[r²SCAN] UPaLi2O6 [R-3]: O NQCC (absolute value) = 0.596 MHz, highest nuclear quadrupole resonance frequency of oxygen = 0.168 MHz
[r²SCAN] GaScTeO6 [P-31c]: Ga NQCC (absolute value) = 8.74 MHz, highest nuclear quadrupole resonance frequency of gallium = 4.37 MHz, tellurium electric field gradient (Vzz) = 2.55 ×10²¹ V/m², ηQ(Te) = 0.00, oxygen electric field gradient (Vzz) = 9.97 ×10²¹ V/m², ηQ(O) = 0.97
[r²SCAN] MnLaC2 [Cc]: Mn NQCC (absolute value) = 84.0 MHz, highest nuclear quadrupole resonance frequency of manganese = 24.9 MHz
[r²SCAN] Nb2TaB6 [P6/mmm]: Nb NQCC (absolute value) = 34.4 MHz, highest nuclear quadrupole resonance frequency of niobium = 5.74 MHz, boron electric field gradient (Vzz) = 0.06 ×10²¹ V/m², ηQ(B) = 0.41, B NQCC (absolute value) = 0.063 MHz, highest nuclear quadrupole resonance frequency of boron = 0.033 MHz
[r²SCAN+rVV10] K2TeBr2Cl4 [I4/m]: Cl NQCC (absolute value) = 31.6 MHz, highest nuclear quadrupole resonance frequency of chlorine = 15.9 MHz
[r²SCAN] Cu2AuAlSe4 [I-42m]: Al NQCC (absolute value) = 1.99 MHz, highest nuclear quadrupole resonance frequency of aluminum = 0.597 MHz, selenium electric field gradient (Vzz) = 7.53 ×10²¹ V/m², ηQ(Se) = 0.97
[r²SCAN] ZnMg2AsN [P4/mmm]: Zn NQCC (absolute value) = 36.5 MHz, highest nuclear quadrupole resonance frequency of zinc = 10.9 MHz, arsenic electric field gradient (Vzz) = -6.02 ×10²¹ V/m², ηQ(As) = 0.00, As NQCC (absolute value) = 45.3 MHz, highest nuclear quadrupole resonance frequency of arsenic = 22.7 MHz
[r²SCAN+rVV10] InRb3OS2 [C2/m]: O NQCC (absolute value) = 3.28 MHz, highest nuclear quadrupole resonance frequency of oxygen = 0.868 MHz, sulfur electric field gradient (Vzz) = 10.5 ×10²¹ V/m², ηQ(S) = 0.23, S NQCC (absolute value) = 17.7 MHz, highest nuclear quadrupole resonance frequency of sulfur = 8.90 MHz
[r²SCAN] Ir5Sc2Sb [Pbam]: Sb NQCC (absolute value) = 120 MHz, highest nuclear quadrupole resonance frequency of antimony = 33.8 MHz
[r²SCAN+rVV10] ZrPbTl2S4 [C2/c]: Zr NQCC (absolute value) = 2.76 MHz, highest nuclear quadrupole resonance frequency of zirconium = 0.828 MHz
[r²SCAN+rVV10] CdLuRbSe3 [Cmcm]: Lu NQCC (absolute value) = 959 MHz, highest nuclear quadrupole resonance frequency of lutetium = 204 MHz, cadmium electric field gradient (Vzz) = -6.90 ×10²¹ V/m², ηQ(Cd) = 0.22
[r²SCAN] TaHfMg [Cmme]: Hf NQCC (absolute value) = 1063 MHz, highest nuclear quadrupole resonance frequency of hafnium = 223 MHz, tantalum electric field gradient (Vzz) = -12.6 ×10²¹ V/m², ηQ(Ta) = 0.73, Ta NQCC (absolute value) = 970 MHz, highest nuclear quadrupole resonance frequency of tantalum = 196 MHz
[r²SCAN] Mn3Ta2Zr [P4/mmm]: Ta NQCC (absolute value) = 143 MHz, highest nuclear quadrupole resonance frequency of tantalum = 30.6 MHz
[r²SCAN+rVV10] BiKGe2Cl8 [P-1]: Bi NQCC (absolute value) = 158 MHz, highest nuclear quadrupole resonance frequency of bismuth = 25.1 MHz, germanium electric field gradient (Vzz) = -11.6 ×10²¹ V/m², ηQ(Ge) = 0.39, Ge NQCC (absolute value) = 55.2 MHz, highest nuclear quadrupole resonance frequency of germanium = 9.08 MHz
[r²SCAN] V6AuGe [Pm-3]: Ge NQCC (absolute value) = 6.64 MHz, highest nuclear quadrupole resonance frequency of germanium = 1.11 MHz
[r²SCAN] Bi3InRh4Sr2 [P-4m2]: In NQCC (absolute value) = 75.9 MHz, highest nuclear quadrupole resonance frequency of indium = 12.6 MHz
[r²SCAN+rVV10] Ba6N3H2Cl [P-3m1]: Cl NQCC (absolute value) = 2.88 MHz, highest nuclear quadrupole resonance frequency of chlorine = 1.44 MHz
[r²SCAN] Ca2CuAu6 [P-3m1]: Cu NQCC (absolute value) = 16.4 MHz, highest nuclear quadrupole resonance frequency of copper = 8.19 MHz
[r²SCAN] CrBaN2 [Cmce]: Cr NQCC (absolute value) = 11.7 MHz, highest nuclear quadrupole resonance frequency of chromium = 5.93 MHz
[r²SCAN] MgGaAl [Pnma]: Ga NQCC (absolute value) = 5.58 MHz, highest nuclear quadrupole resonance frequency of gallium = 2.82 MHz, aluminum electric field gradient (Vzz) = 0.28 ×10²¹ V/m², ηQ(Al) = 1, Al NQCC (absolute value) = 0.995 MHz, highest nuclear quadrupole resonance frequency of aluminum = 0.263 MHz
[r²SCAN+rVV10] WKRbS4 [P2_1/m]: K NQCC (absolute value) = 1.92 MHz, highest nuclear quadrupole resonance frequency of potassium = 1.10 MHz, tungsten electric field gradient (Vzz) = -3.28 ×10²¹ V/m², ηQ(W) = 0.86
[r²SCAN] Mg2NiIrAs2 [Ibam]: Ni NQCC (absolute value) = 8.90 MHz, highest nuclear quadrupole resonance frequency of nickel = 4.62 MHz, arsenic electric field gradient (Vzz) = -10.6 ×10²¹ V/m², ηQ(As) = 0.23, As NQCC (absolute value) = 80.0 MHz, highest nuclear quadrupole resonance frequency of arsenic = 40.3 MHz
[r²SCAN+U] URbCs2Cl6 [Pmmn]: Rb NQCC (absolute value) = 8.68 MHz, highest nuclear quadrupole resonance frequency of rubidium = 4.86 MHz
[r²SCAN] ZnMg2BaSi [I4mm]: Mg NQCC (absolute value) = 4.81 MHz, highest nuclear quadrupole resonance frequency of magnesium = 1.42 MHz, zinc electric field gradient (Vzz) = -4.39 ×10²¹ V/m², ηQ(Zn) = 0.00, Zn NQCC (absolute value) = 13.0 MHz, highest nuclear quadrupole resonance frequency of zinc = 3.89 MHz
[r²SCAN+U] Ba2TaVO6 [I4/mmm]: Ta NQCC (absolute value) = 569 MHz, highest nuclear quadrupole resonance frequency of tantalum = 122 MHz, vanadium electric field gradient (Vzz) = -7.60 ×10²¹ V/m², ηQ(V) = 0.00, V NQCC (absolute value) = 9.55 MHz, highest nuclear quadrupole resonance frequency of vanadium = 2.05 MHz
[r²SCAN] BiRh4Sr2Sb3 [P-4m2]: Bi NQCC (absolute value) = 471 MHz, highest nuclear quadrupole resonance frequency of bismuth = 78.5 MHz
[r²SCAN] BaZn2Ge2 [I4/mmm]: Zn NQCC (absolute value) = 5.34 MHz, highest nuclear quadrupole resonance frequency of zinc = 1.60 MHz, germanium electric field gradient (Vzz) = 8.06 ×10²¹ V/m², ηQ(Ge) = 0.00, Ge NQCC (absolute value) = 38.2 MHz, highest nuclear quadrupole resonance frequency of germanium = 6.37 MHz
[r²SCAN+rVV10] AuGdEuTe3 [P2_1/m]: Gd NQCC (absolute value) = 90.4 MHz, highest nuclear quadrupole resonance frequency of gadolinium = 52.0 MHz
[r²SCAN] Cu2GaAlSe4 [I-4]: Al NQCC (absolute value) = 0.312 MHz, highest nuclear quadrupole resonance frequency of aluminum = 0.094 MHz, selenium electric field gradient (Vzz) = 14.1 ×10²¹ V/m², ηQ(Se) = 0.95
[r²SCAN] Ni6TiGe [P4/mmm]: Ge NQCC (absolute value) = 6.82 MHz, highest nuclear quadrupole resonance frequency of germanium = 1.14 MHz
[r²SCAN] huntite-type GdGa3B4O12: Ga NQCC (absolute value) = 4.88 MHz, highest nuclear quadrupole resonance frequency of gallium = 2.47 MHz
[r²SCAN] SnHfSrRaO6 [F-43m]: O NQCC (absolute value) = 3.14 MHz, highest nuclear quadrupole resonance frequency of oxygen = 0.905 MHz